Simulation summary

Q: What does DFT (r2SCAN) give for In$_{12}$Mg$_5$P$_{20}$Sb$_4$Si$_5$Tl$_2$ in C2?
A: The computed least direct gap is 0.75 eV.

Q: What does hybrid DFT (HSE06) give for Tl2Ba3O6 in I4/mmm?
A: The computed least direct gap is 1.41 eV and the computed band gap with spin-orbit coupling is 0.06 eV.

Q: What does hybrid DFT (HSE06) give for Mg$_3$Nb$_6$O$_{11}$ in P$\bar{3}$m1?
A: The computed least direct gap is 1.69 eV.

Task: estimate the hybrid DFT (HSE06) result for CsBiO2 in Pbcm.
Answer: computed least direct gap 3.90 eV

Q: What does hybrid DFT (HSE06) give for Hf3SiO8 in I-42m?
A: The computed least direct gap is 6.58 eV.

Q: What does hybrid DFT (HSE06) give for Lu2Mg3O6 in Cmc21?
A: The computed least direct gap is 5.62 eV.

Q: What does hybrid DFT (HSE06) give for Lu2SnS4 in Pnma?
A: The computed least direct gap is 2.32 eV.

Q: What does DFT (r2SCAN) give for La$_2$NiO$_6$Ti in P2$_1$/c?
A: The computed least direct gap is 2.81 eV.

Task: estimate the hybrid DFT (HSE06) result for Dy$_2$Ge$_2$O$_7$ in Fd$\bar{3}$m (remark: 4f levels left out).
Answer: computed least direct gap 5.24 eV and computed band gap with spin-orbit coupling 5.11 eV

Q: What does hybrid DFT (HSE06) give for Ba$_4$O$_6$Ti in I4/mmm?
A: The computed least direct gap is 3.32 eV.

Task: estimate the hybrid DFT (HSE06) result for HfO$_6$Ti$_2$ in C2/m.
Answer: computed least direct gap 4.89 eV and computed band gap with spin-orbit coupling 4.66 eV

Q: What does hybrid DFT (HSE06) give for MgO$_{16}$Si$_2$Ti$_3$V$_2$ in P2$_1$/c?
A: The computed least direct gap is 4.23 eV.